DFT results

revPBE run on MoTa₅C₆ [C2/m, No. 12], sheared by +5.4% between the [010] and [001] axes finished: electronic DOS in a window of about ±0.4 eV centered on the Fermi energy = 0.344 states/eV per atom
WC run on Fe2Co3PtNi6 [Pm], +2% biaxial strain in the (010) plane finished: electronic DOS in a window of about ±0.4 eV centered on the Fermi energy = 1.040 states/eV per atom, spin polarisation in the vicinity of the Fermi level = -57.39 %, largest local magnetic moment (spin contribution) = 2.788 μB
r²SCAN run on μ-Co₆Nb₇ finished: electronic DOS in a window of about ±0.4 eV centered on the Fermi energy = 1.027 states/eV per atom
GGA-PBEsol run on TiZr₂HfS₈ [Pmm2, No. 25] (remark: doubtful) finished: electronic DOS in a window of about ±0.4 eV centered on the Fermi energy = 0.369 states/eV per atom, spin polarisation in the vicinity of the Fermi level = 21.93 %
r²SCAN+rVV10 run on Mo₂WTaSe₈ [Pmm2, No. 25], sheared by +1.12% between the [100] and [001] axes (remark: doubtful) finished: electronic DOS in a window of about ±0.4 eV centered on the Fermi energy = 0.256 states/eV per atom
DFT-LDA run on Ru4Ir3 [P3m1], -1.5% uniaxial strain along [11-20] finished: electronic DOS in a window of about ±0.4 eV centered on the Fermi energy = 0.871 states/eV per atom
r²SCAN run on VSi₅C₆ [P4̄m2, No. 115], uniaxially strained by +2.25% along [001] finished: electronic DOS in a window of about ±0.4 eV centered on the Fermi energy = 0.209 states/eV per atom
r²SCAN run on ZnFe₂LiAs₂ [Pmma, No. 51] finished: electronic DOS in a window of about ±0.4 eV centered on the Fermi energy = 0.529 states/eV per atom
DFT-LDA run on Sn₆Cu₂Pd₃Co [P3̄m1, No. 164] finished: electronic DOS in a window of about ±0.4 eV centered on the Fermi energy = 0.480 states/eV per atom
GGA-PBEsol run on CrN [I4/mmm, No. 139], sheared by +1.5% between the [110] and [001] axes (remark: doubtful) finished: electronic DOS in a window of about ±0.4 eV centered on the Fermi energy = 0.631 states/eV per atom
DFT-LDA run on Al₉Nb₂TaTi₄ [Pmmm, No. 47] finished: electronic DOS in a window of about ±0.4 eV centered on the Fermi energy = 0.619 states/eV per atom
GFN1-xTB (tight binding) run on GaW₄S₈ [F4̄3m, No. 216] (remark: doubtful: the average over energy may be far from the value at the Fermi level itself, and can even change the other way) finished: electronic DOS in a window of about ±0.4 eV centered on the Fermi energy = 0.393 states/eV per atom
GGA-PBEsol run on PbCdMg₁₀ [P6̄2m, No. 189] finished: electronic DOS in a window of about ±0.4 eV centered on the Fermi energy = 0.392 states/eV per atom
r²SCAN run on Ta3NbS10 [P4mm] finished: electronic DOS in a window of about ±0.4 eV centered on the Fermi energy = 0.412 states/eV per atom
GGA-PBE run on Ti3Ta2NbC6 [P3m1] finished: electronic DOS in a window of about ±0.4 eV centered on the Fermi energy = 0.289 states/eV per atom
GGA-PBEsol run on Mo₄ZrHfN₆ [C2/m, No. 12] finished: electronic DOS in a window of about ±0.4 eV centered on the Fermi energy = 0.496 states/eV per atom